slab model of the tetragonal Hf0.5Zr0.5O2 (001) surface (P42/nmc, free-standing, 4 cation layers), indexed on a 3.6 × 3.6 × 5.2 Å cell, Hf and Zr in alternate planes, in-plane lattice relaxed, with areas as cut, bare by PBEsol on r²SCAN+rVV10 geometries (remark: not checked against measurements) -> energy of the uncleaved crystal above the bulk monoclinic phase (space group P21/c) 106.7 meV per cation
free-standing HfO2 slab (parent phase: polar orthorhombic Pca21, orientation: (001), cation layers: 6), polar axis c, with 1 × (3 O replaced by 2 N) on each face per 26 Å² cell, faces named by its polarization as cut by HSE06 on r²SCAN+rVV10 geometries (remark: not checked against measurements) -> energy of the uncleaved crystal above the bulk monoclinic phase (space group P21/c) 72.4 meV per cation
isolated slab with 4 metal-atom layers built from bulk non-polar Pbcn ZrO2 in the (111) orientation, indices based on a 5.0 × 5.6 × 5.2 Å unit cell, bare surfaces by PBEsol on r²SCAN+rVV10 geometries (remark: not checked against measurements) -> energy of the uncleaved crystal above the bulk monoclinic phase (space group P21/c) 159.5 meV per cation